{"compound": "LaSc4Ni5", "space_group": "P4/mmm, tetragonal", "method": "DFT (PBEsol)", "density of states within about 0.4 eV of the Fermi energy [states/eV per atom]": 0.704}
{"compound": "YIrSn", "space_group": "Pnma, orthorhombic", "system": "Pt_Ir center, 1 in 8", "method": "r2SCAN+SOC", "density of states within about 0.4 eV of the Fermi energy [states/eV per atom]": 0.529}
{"compound": "W2TiMoSe8", "space_group": "Pmm2, orthorhombic", "method": "r2SCAN+SOC", "density of states within about 0.4 eV of the Fermi energy [states/eV per atom]": 0.292}
{"compound": "NiSi", "space_group": "Pmmn", "method": "r2SCAN meta-GGA", "density of states within about 0.4 eV of the Fermi energy [states/eV per atom]": 0.260}
{"compound": "Hf8Ti8Al31Ga", "space_group": "R3m", "method": "DFT (PBEsol)", "density of states within about 0.4 eV of the Fermi energy [states/eV per atom]": 0.433}
{"compound": "ScCu2Si", "space_group": "Cmcm, orthorhombic", "method": "r2SCAN meta-GGA", "density of states within about 0.4 eV of the Fermi energy [states/eV per atom]": 0.414}
{"compound": "Ag3Cu2Al3", "space_group": "P3m1, trigonal", "method": "r2SCAN+D3(BJ)", "density of states within about 0.4 eV of the Fermi energy [states/eV per atom]": 0.285}
{"compound": "RbCu4Se3", "space_group": "P4/mmm", "system": "Cd substituting for Cu, 1 in 16", "method": "DFT (PBEsol)", "density of states within about 0.4 eV of the Fermi energy [states/eV per atom]": 0.377}
{"compound": "YPt6Ga", "space_group": "P4/mmm", "system": "neutral Pt vacancy (next to 8 Pt and 4 Y), 32-atom cell", "method": "r2SCAN meta-GGA", "density of states within about 0.4 eV of the Fermi energy [states/eV per atom]": 0.577}
{"compound": "Sc2Zr3Zn2", "space_group": "R3m, rhombohedral", "system": "neutral V_Zn center (next to 6 Sc, 3 Zn and 2 Zr), 28-atom cell", "method": "DFT (PBEsol)", "density of states within about 0.4 eV of the Fermi energy [states/eV per atom]": 0.872}
{"compound": "ZrTiN", "space_group": "Pmmn, orthorhombic", "method": "DFT (PBEsol)", "density of states within about 0.4 eV of the Fermi energy [states/eV per atom]": 0.696}
{"compound": "MnFeAl2", "space_group": "Fm-3m, cubic", "method": "HSE06 hybrid DFT", "density of states within about 0.4 eV of the Fermi energy [states/eV per atom]": 0.300, "DOS spin polarization near EF [%]": -45.32, "maximum site-projected spin moment [μ_B]": 3.701}
{"compound": "Mo5RuAgAl", "space_group": "Pmm2", "system": "Sn substituting for Al, 1 in 4", "method": "optPBE-vdW", "density of states within about 0.4 eV of the Fermi energy [states/eV per atom]": 0.656}
{"compound": "Ca4MgAg5", "space_group": "P4/mmm, tetragonal", "system": "Cd_Mg center, 1 in 4", "method": "DFT-LDA", "density of states within about 0.4 eV of the Fermi energy [states/eV per atom]": 0.550}
{"compound": "Pt2Ge", "space_group": "P31m, trigonal", "system": "Bi_Ge center (site 1 of 2), 1 in 18", "method": "AM05", "density of states within about 0.4 eV of the Fermi energy [states/eV per atom]": 0.205}
{"compound": "D022 NbAl3", "system": "In_Al center (site 2 of 2), 2.08% In", "method": "optPBE-vdW", "density of states within about 0.4 eV of the Fermi energy [states/eV per atom]": 0.180}
{"compound": "Y4AuGaO", "space_group": "P21/m, monoclinic", "method": "r2SCAN+SOC", "density of states within about 0.4 eV of the Fermi energy [states/eV per atom]": 0.350}
{"compound": "Rb2OsF6", "space_group": "P-3m1, trigonal", "system": "neutral Cu_i center, 27-atom cell", "method": "MS-B86bl", "density of states within about 0.4 eV of the Fermi energy [states/eV per atom]": 0.363, "DOS spin polarization near EF [%]": -90.39, "total spin magnetic moment of the cell [μ_B]": 5, "maximum site-projected spin moment [μ_B]": 1.570}
{"compound": "HfSbTe", "space_group": "C2/m", "method": "r2SCAN meta-GGA", "density of states within about 0.4 eV of the Fermi energy [states/eV per atom]": 0.206}
{"compound": "HfZr3MoC5", "space_group": "R3m", "system": "F substituting for C (site 3 of 5), 1 in 15", "method": "r2SCAN meta-GGA", "density of states within about 0.4 eV of the Fermi energy [states/eV per atom]": 0.256}
{"compound": "PdAg3", "space_group": "P63/mmc, hexagonal", "system": "neutral Ag_Pd center, 24-atom cell", "method": "r2SCAN meta-GGA", "density of states within about 0.4 eV of the Fermi energy [states/eV per atom]": 0.238}
{"compound": "ZrPd9Sb2", "space_group": "P4/mmm, tetragonal", "system": "neutral Zr_Sb center, 24-atom cell", "method": "rVV10", "density of states within about 0.4 eV of the Fermi energy [states/eV per atom]": 0.394}
{"compound": "ordered Hf0.5Zr0.5Al2", "space_group": "F-43m, cubic", "system": "W_Zr center, 1 in 4", "method": "r2SCAN meta-GGA", "density of states within about 0.4 eV of the Fermi energy [states/eV per atom]": 0.389}
{"compound": "LaRhPdGa2", "space_group": "I-4m2, tetragonal", "system": "Li_Pd center, 1 in 5", "method": "r2SCAN meta-GGA", "density of states within about 0.4 eV of the Fermi energy [states/eV per atom]": 0.629}
{"compound": "WRu3Si2", "space_group": "P4/mmm, tetragonal", "system": "Ge_Si center, 5.56% Ge", "method": "HSE06 hybrid DFT", "remark": "doubtful", "density of states within about 0.4 eV of the Fermi energy [states/eV per atom]": 0.273}
{"compound": "Pd5InSe", "space_group": "P4/mmm, tetragonal", "system": "Sc_In center, 1 in 4", "method": "r2SCAN meta-GGA", "density of states within about 0.4 eV of the Fermi energy [states/eV per atom]": 0.399}
{"compound": "TaWMo2Se8", "space_group": "Cm, monoclinic", "system": "neutral Mo_i center, 24-atom cell", "method": "OFR2", "remark": "doubtful: the cells may differ in a second way, such as a distortion that only some of them made, so their differences needn't come from the stated change", "density of states within about 0.4 eV of the Fermi energy [states/eV per atom]": 0.257}
{"compound": "WP2", "space_group": "C2/m, monoclinic", "system": "Sn_P center (8-fold site), 1 in 24", "method": "SOGGA", "density of states within about 0.4 eV of the Fermi energy [states/eV per atom]": 0.336}
{"compound": "Zr4SnSe5Te5", "space_group": "P3m1", "system": "As substituting for Te (site 5 of 5), 1 in 15", "method": "HSE06+D3(BJ)", "density of states within about 0.4 eV of the Fermi energy [states/eV per atom]": 0.167}
{"compound": "Sr3ScIn12", "space_group": "P4/mmm", "system": "neutral Sr vacancy (site 2 of 2), 32-atom cell", "method": "DFT (PBEsol)", "density of states within about 0.4 eV of the Fermi energy [states/eV per atom]": 0.525}
{"compound": "CaYZn10", "space_group": "Pmmm, orthorhombic", "system": "Hg_Zn center (site 2 of 5), 1 in 20", "method": "r2SCAN meta-GGA", "density of states within about 0.4 eV of the Fermi energy [states/eV per atom]": 0.300}
{"compound": "La2Rh3Ge", "space_group": "P63/mmc, hexagonal", "method": "rev-vdW-DF2", "density of states within about 0.4 eV of the Fermi energy [states/eV per atom]": 0.649}